Task: estimate the r2SCAN result for an O atom (bonded to 1 Ga and 2 Zn; 2.68 Å from the defect) at interstitial H (charge -1; as H on metal; nearest metals Zn at 1.6 Å, Zn at 1.8 Å, Ga at 2.8 Å, Zn at 2.9 Å and Zn at 2.9 Å) in amorphous Ga-Zn oxide (Ga:Zn = 1:1) (remark: such values missed their lab check; a learned potential made the glass; usually not the lowest form at this charge).
Answer: quadrupole coupling C_Q of ¹⁷O 3.28 MHz and field-gradient asymmetry η 0.78

Q: What does r2SCAN+rVV10 give for Ta(NtBu)(NEt2)3 adsorbed on Ge(100)-(2×1), with one OH and one H on each dimer, and every OH on the same side of the row (adsorbed as the whole molecule, 0.39 per square nanometre) (remark: at best metastable, as a reacted form is lower in r2SCAN+rVV10)?
A: The deformation energy of the surface is 0.21 eV, the deformation energy of the adsorbate is 0.10 eV, the interaction energy of the deformed adsorbate and surface is -1.42 eV and the nonlocal dispersion term of the adsorption energy is -0.80 eV.

Task: estimate the HSE06 result for an Y-for-Ge substitution in rutile germania (charge 0, spin 1/2, about Cs symmetry, nucleus: Y with 8 O at 2.05 to 3.02 Å, part of the defect, 2.3 Å from the atom with the most spin) (remark: the isotropic part lacks core polarization).
Answer: principal ⁸⁹Y hyperfine value (smallest in size) 4.03 MHz, principal ⁸⁹Y hyperfine value (middle in size) 4.22 MHz and principal ⁸⁹Y hyperfine value (largest in size) 4.86 MHz

Q: What does rev-vdW-DF2 give for the decomposition of Co(CH<sub>2</sub>CHCH<sub>2</sub>)(CO)<sub>3</sub>* to Co(CH<sub>2</sub>CHCH)(CO)<sub>3</sub>* + H* on the Co/Si termination of CoSi(100) in the presence of preadsorbed cobalt (20.5 atoms/nm²) (lateral cell area: 1.56 nm²) (remark: this method missed its lab check on clean surfaces' barriers; DFT didn't follow the whole path)?
A: The energy of the transition state relative to the gas-phase reactant is -3.21 eV.

Q: What does scalar-relativistic ωB97M-V give for the isolated neutral Re–Os diatomic system (lowest state identified, atoms colliding head-on, vs. initial relative kinetic energy) (remark: not checked against measurements)?
A: The distance of closest approach (at 300 eV) is 0.990 Å, the distance of closest approach (at 1000 eV) is 0.765 Å and the distance of closest approach (at 3000 eV) is 0.582 Å.

Task: estimate the result of a mean-field microkinetic model on rev-vdW-DF2 (worse than guessing on published processes) for AB-type Ir-on-Ir(211) thermal ALD (A = Ir(acac)3, B = N<sub>2</sub>H<sub>4</sub>) (doses: 10 Pa for 2 s then 100 Pa for 10 s, with 5 s purges, acac: acetylacetonate) (remark: this model missed its lab check; every site acts as a step edge in the model; the model has no sink for the precursor's carbon, so any that stays limits growth; no sign that the precursor is stable; the precursor may go on decomposing, so the real window may end far lower; the film may be impure).
Answer: highest temperature of the ALD window (scanned from 50 to 400 °C) 400 °C

Q: What does harmonic transition-state theory on r2SCAN+rVV10//rev-vdW-DF2 give for CHCHN* → C<sub>2</sub>H<sub>2</sub>* + N* on Co/Si-terminated CoSi<sub>2</sub>(110) (remark: the same calculation in rev-vdW-DF2 missed its lab check on barriers)?
A: The log10 of the forward rate constant in s⁻¹ (200 °C) is -0.8, the log10 of the forward rate constant in s⁻¹ (300 °C) is 1.6, the log10 of the forward rate constant in s⁻¹ (400 °C) is 3.4 and the log10 of the backward rate constant in s⁻¹ (300 °C, per site at unit coverages) is 3.5.

Task: estimate the HSE06 result for a Mn-for-Zr substitution in baddeleyite (zirconium dioxide) (charge 0, spin 3/2, about C1 symmetry, nucleus: O with 1 Mn at 2.03 Å and 3 Zr at 2.17 to 2.31 Å, 2.03 Å from the atom with the most spin).
Answer: isotropic ¹⁷O hyperfine coupling a -0.08 MHz, axial ¹⁷O hyperfine coupling b (A∥ = a + 2b) 2.20 MHz, quadrupole coupling eQVzz/h of ¹⁷O -2.83 MHz, field-gradient asymmetry η 0.13, net spin on the atom (in its Voronoi cell) -0.017 electrons and net p spin on the atom (in its PAW sphere) -0.024 electrons

Q: What does B3LYP-D4/C-PCM give for the second transition state in the aqueous cleavage of the Ti-O bond of TiF<sub>3</sub>-OSi(OH)<sub>3</sub> (a cluster model of Ti silicate) by H<sub>3</sub>PO<sub>4</sub> (3 further explicit waters, etchant at 1 mol/L, a path on which the metal first binds the new group; at this point: H transfer)?
A: The Ti-O distance (bond to the leaving group) is 2.077 Å and the magnitude of the imaginary frequency is 594 cm-1.

Task: estimate the r2SCAN result for a Si dangling bond (backed by three Si, a model of the Pb1 centre) near the interface of SiO<sub>2</sub> on a Si(001) substrate (model #3) (1.0 Å into the Si from interface 1, total charge -1, reaction: Si-H → H in one of that atom's back bonds) (remark: one path at one site in one model; a carrier stays in the bands, so the reacting atoms have another charge; only H's modes are counted, with one too many at the saddle; the same calculation in HSE06 missed its lab check).
Answer: zero-point correction to the forward barrier (with hydrogen) -0.018 eV, zero-point correction to the forward barrier (with deuterium) -0.013 eV, zero-point correction to the reverse barrier (with hydrogen) -0.006 eV, zero-point correction to the reverse barrier (with deuterium) -0.004 eV, zero-point correction to the reaction energy (with hydrogen) -0.012 eV and zero-point correction to the reaction energy (with deuterium) -0.008 eV

Task: estimate the r2SCAN result for an O atom (bonded to 4 In; to 3 In without the defect; 2.70 Å from the defect) at interstitial H (charge -1; as H on metal; nearest metals In at 1.8 Å, In at 2.2 Å, In at 2.8 Å, Ga at 3.6 Å and In at 3.6 Å) in amorphous multicomponent oxide with In, Ga and Zn cations in a mole ratio of 3:1:1 (remark: such values missed their lab check; a learned potential made the glass; the structure isn't a minimum in HSE06; usually not the lowest form at this charge; includes a lasting rearrangement of the glass).
Answer: quadrupole coupling C_Q of ¹⁷O 6.02 MHz and field-gradient asymmetry η 0.56

Q: What does r2SCAN+rVV10 give for the ligand transfer Cl* + HCOOH → HCOO* + HCl, which hands HCOO to the added Co atom (originally bonded to 4 Cl) on CoCl<sub>2</sub>(10-14) with one added CoCl<sub>2</sub> unit (A = 1.49 nm² per surface cell) (remark: this method missed its lab check on barriers; a lower path may exist; the saddle may be that of another motion)?
A: The activation barrier (from the adsorbed state) is 1.14 eV, the transition-state energy (relative to the separated reactants) is -0.28 eV, the reverse barrier (from an intermediate) is 0.48 eV and the overall barrier (largest rise from any state to a later one, desorption included) is 1.38 eV.

Task: estimate the r2SCAN on HSE06 geometries result for a Zr-for-Y substitution in cubic yttria (charge 0, spin 1/2, on the Y site with 6 O at a mean 2.28 Å, about C3 symmetry, nucleus: O with 1 Zr at 2.25 Å and 3 Y at 2.29 to 2.33 Å, 2.25 Å from the atom with the most spin, mean of 3 alike).
Answer: quadrupole coupling eQVzz/h of ¹⁷O -1.10 MHz and net spin on the atom (in its Voronoi cell) 0.016 electrons

Q: What does HSE06 on r2SCAN geometries give for an In atom (bonded to 5 O and 1 H; to 5 O without the defect; 1.87 Å from the defect) at interstitial H (charge -1; as H on metal; nearest metals Ga at 1.7 Å, In at 1.9 Å, Zn at 2.8 Å, Zn at 2.9 Å and Zn at 3.2 Å) in amorphous multicomponent oxide with In, Ga and Zn cations in a mole ratio of 1:1:2 (remark: such values missed their lab check, which had only other elements; a learned potential made the glass; usually not the lowest form at this charge; the sign means little, as η is near 1)?
A: The quadrupole coupling C_Q of ¹¹⁵In is -264 MHz.

Task: estimate the rev-vdW-DF2 result for subsurface interstitial P under the N-terminated ε-TaN(10-11) surface (P in its lowest-energy position at 2.15–4.3 Å depth, 1.2 atoms nm⁻²) (remark: a host atom moved far off its site).
Answer: vibrational frequency of P in the fixed host (lowest of three modes) 231 cm⁻¹, vibrational frequency of P in the fixed host (middle of three modes) 406 cm⁻¹ and vibrational frequency of P in the fixed host (highest of three modes) 530 cm⁻¹

Task: estimate the r2SCAN with half a core hole result for an O atom (neighbours Ga at 1.75 Å (which has 3 O), Zn at 1.98 Å (5 O), Zn at 2.01 Å (4 O); 3.06 Å from the defect) at an O vacancy (charge +2; the missing O was bonded to 2 Ga and 1 Zn; nearest metals Ga at 2.3 Å, Ga at 2.8 Å, Zn at 3.4 Å and In at 4.0 Å) in amorphous InGaZnO<sub>4</sub> with a low mass density of 5.24 g cm⁻³ (broadening = 1 eV, energy calibrated to expt. ZnO peak) (remark: such values missed their lab check; a learned potential made the glass).
Answer: onset of the O K-edge absorption (where the cross-section reaches 0.25 Mb) 530.55 eV, centroid of the O K-edge absorption (over 528 to 548 eV) 538.70 eV, peak energy of the O K-edge absorption (1st of 4 peaks) 531.4 eV, peak energy of the O K-edge absorption (2nd of 4 peaks) 534.6 eV, peak energy of the O K-edge absorption (3rd of 4 peaks) 536.3 eV and peak energy of the O K-edge absorption (4th of 4 peaks) 539.9 eV

Task: estimate the DD-r2SCAN result for a complex of a vacant Si site and a S-for-C substitution in 4H-silicon carbide (at the h site of C and the k site of Si, spin moment 2 μB in charge state 0 and 1 μB in charge state -1) (remark: the spin is unsure; such values missed their lab check).
Answer: vertical emission energy if radiative (electron capture at charge 0) 1.10 eV, vertical photoionization energy (electron release from charge -1) 1.86 eV, vertical emission energy if radiative (hole capture at charge -1) 1.64 eV and vertical photoionization energy (hole release from charge 0) 2.40 eV

Q: What does LAK on r2SCAN geometries give for an In atom (bonded to 5 O; 1.79 Å from the defect) at an O vacancy with one H 3.5 Å away (charge -1; as H on metal; the missing O was bonded to 2 In and 1 Ga; the metals nearest to the vacant site are In at 1.7 Å, In at 1.8 Å, In at 2.1 Å, In at 3.0 Å and In at 3.6 Å) in amorphous In-Ga-Zn oxide (In:Ga:Zn = 4:1:1) (remark: such values missed their lab check, which had only other elements; a learned potential made the glass; it may ionize in a larger cell; metals trap two of the electrons, and in HSE06 such forms are almost never as stable as charge +1)?
A: The quadrupole coupling C_Q of ¹¹⁵In is 126 MHz.

Q: What does r2SCAN molecular dynamics give for a recoiling B atom in boron nitride (BN) (F-43m) (PKA bonded to 4 N, 184-atom supercell, T = 0 K, recoil about 3° off [-1-1-1] and 68° from the direction to a bonded neighbor, impact parameter 0.2 Å with the N atom 4.7 Å ahead) (remark: not checked against measurements; from the kinematics of one head-on collision with a free atom)?
A: The minimum Xe ion energy to give the threshold recoil (for any lasting damage) is 210 eV and the minimum electron energy to give the threshold recoil (for any lasting damage) is 236 keV.

Task: estimate the r2SCAN ΔSCF on r2SCAN+rVV10 geometries result for a surface Hf atom (bonded to 6 O, and to N of the adsorbate; 1.1 Å below the adsorbate-free surface's top heavy atom) beside intact adsorbed NH3 on hydroxylated (001) surface of monoclinic HfO<sub>2</sub> with 7.6 bridging OH groups per nm² (areal coverage of 0.95 per square nanometer) (remark: its lab check passed, but had no case like this; less sure for a transition metal in a compound).
Answer: core-level Hf 4f7/2 binding-energy shift (relative to the substrate's own line) -0.01 eV, initial-state part of the Hf 4f7/2 shift (relative to the substrate's own line) -0.23 eV and final-state (screening) part of the Hf 4f7/2 shift (relative to the substrate's own line) 0.22 eV

Q: What does ωB97M-V//r2SCAN+rVV10 give for GaMe3 adsorbed on GaAs(100)-(2×2), ending in As dimers with one H each (adsorbed as the whole molecule, 0.78 per square nanometre) (remark: not checked against measurements)?
A: The adsorption energy (negative if bound) is -0.82 eV.

Task: estimate the r2SCAN result for a complex of a vacant P site and a Mg-for-In substitution in ZB indium phosphide (defect charge of 0) (remark: the vacancy's electrons may be shared out unevenly).
Answer: Bader charge of In (mean over 3 atoms 5.1 Å from the defect's centre) 0.82 e, Bader charge of P (mean over 2 atoms 5.3 Å from the defect's centre) -0.82 e and Bader charge of P (one atom 5.4 Å from the defect's centre) -0.81 e

Q: What does r2SCAN give for a Ga atom (bonded to 4 O; 3.02 Å from the defect) at an O vacancy holding two H (charge 0; as two H on metals; the missing O was bonded to 2 In and 2 Ga; nearest metals Ga at 1.8 Å, In at 2.3 Å, Ga at 2.5 Å, In at 2.6 Å and Ga at 3.5 Å) in amorphous In-Ga oxide (In:Ga = 3:1) (remark: such values missed their lab check; a learned potential made the glass)?
A: The quadrupole coupling C_Q of ⁷¹Ga is -12.7 MHz and the field-gradient asymmetry η is 0.28.

Task: estimate the RPBE result for arsenic interfacial diffusion at the coincidence-lattice interface of Rh(111) against Al-terminated Al<sub>2</sub>O<sub>3</sub>(0001) in its α phase (3:1 heterointerface supercell, azimuthal angle 30°, misfit strain of -2.2% and -2.2% accommodated in Al<sub>2</sub>O<sub>3</sub>) (remark: the same calculation in r2SCAN missed its lab check; an idealized interface; the cell's two interfaces act on each other across the thin layer).
Answer: migration barrier of the pair of substitutional As and a vacancy on Rh sites (along [-101]) 1.21 eV and migration barrier of the pair of substitutional As and a vacancy on Rh sites (along [1-21]) 1.21 eV

Q: What does LAK on r2SCAN geometries give for a Ga atom (bonded to 4 O; to 5 O without the defect; 3.78 Å from the defect) at an O vacancy holding one H (charge -1; as H on metal; the missing O was bonded to 3 Ga and 1 Zn; nearest metals Ga at 1.6 Å, Ga at 1.7 Å, Ga at 2.3 Å, Zn at 2.6 Å and Ga at 3.4 Å) in amorphous Ga-Zn oxide (Ga:Zn = 5:1) (remark: such values missed their lab check; a learned potential made the glass; metals trap two of the electrons)?
A: The quadrupole coupling C_Q of ⁷¹Ga is -21.0 MHz.

Task: estimate the r2SCAN on r2SCAN+rVV10 geometries result for a surface O atom (bonded to Ru, and to Si of the adsorbate; 0.8 Å above the adsorbate-free surface's top heavy atom) beside reacted SiH2(NHtBu)2 (split into C8H20N2Si (on O and Ru) and 2 × H (on Ru)) on 0.25 ML O(hcp)/Ru(0001)-(2×2) (areal coverage of 0.57 per square nanometer) (remark: other products may be lower).
Answer: Bader charge of O (ground state) -1.32 e and Bader charge of O (with the core hole, counting its charge) -0.85 e

Q: What does r2SCAN+rVV10 give for the band of the bend of OH bonded to Hf (mixed with the bend of OH bonded to Hf and Si; Hf-O stretch of OH bonded to Hf; the lower in wavenumber of 2 such; one mode per cell) at the reacting site after the step Hf-O-H* + SiMe3(NMe2) → Hf-O-SiMe3* + HNMe2 (earlier: HfCl4 binds at O-H and loses Cl as HCl, then H2O replaces the grafted group's Cl with OH, releasing HCl (three times)) on α-cristobalite SiO<sub>2</sub>(101) surface with 4.9 single silanol groups per nm² (A<sub>cell</sub> = 1.6 nm²) (remark: the product may have lower forms; less sure, as it couples to atoms that were held)?
A: The share of the named motion in the band is 31 %.

Q: What does r2SCAN + T-matrix and Boltzmann transport give for a Fe-for-Ga substitution in zinc-blende gallium antimonide (defect charge -1, spin moment 4 μ<sub>B</sub>, concentration 1·10²⁰ cm⁻³, neglecting scattering by free electrons and holes) (remark: this method missed its lab check on dopants that give free carriers; the defect's scattering is probably a little low; leaves out scattering by the defect's spin or reorientation)?
A: The reduction of the lattice thermal conductivity at 300 K is 35 % and the added thermal resistivity at 300 K is 15 m K/kW.

Task: estimate the r2SCAN result for Nb at the Ru(0001)/TiN(111) coincidence interface with Ti-terminated TiN (solute coverage 1 atom per 1.01 nm², 16:13 coincidence cell, 13.9° rotation, TiN strained 0.3% and 0.3%) (remark: not checked against measurements; an idealized interface, with no sites tried inside the TiN).
Answer: segregation energy from a substitutional site in bulk Ru (negative if bound) (most stable site) -0.19 eV

Task: estimate the HSE06 result for H interstitial near the interface between Al<sub>2</sub>O<sub>3</sub> and In-terminated InP(001) (6.1 Å into the InP from interface 2, the lower cation-terminated (001) face of InP against Al2O3, bonded to 1 P at charge +1, bonded to 1 In at charge -1) (remark: one site in one model; its depth differs with its charge; this method missed its lab check).
Answer: transition level above valence band of InP (+1/-1) 1.30 eV, transition level below conduction band of InP (+1/-1) 0.02 eV, transition level above valence band of amorphous Al2O3 (+1/-1) 2.55 eV and transition level below conduction band of amorphous Al2O3 (+1/-1) 2.88 eV

Q: What does r2SCAN give for a free-standing 3.22 nm thick (010) film of zirconium disilicide (ZrSi<sub>2</sub>) (Cmcm) (atomic layers: 21, termination: Si on Zr (both surfaces), as-cut outer layer spacing: 2.14 Å) (remark: this method missed its lab check on elements' work functions)?
A: The work function is 5.38 eV.

Task: estimate the RPBE//rev-vdW-DF2 result for the reaction SiH<sub>3</sub>N(C(CH<sub>3</sub>)(NCH<sub>3</sub>))(CH<sub>3</sub>)* → Me-amd* + SiH<sub>3</sub>* on Ni/Si-terminated NiSi(010) (axes b < a < c) (Me-amd: N,N'-dimethylacetamidinate) (remark: it probably has a faster way to split).
Answer: activation barrier from the adsorbed reactant 0.57 eV and energy of the transition state relative to the gas-phase reactant 0.07 eV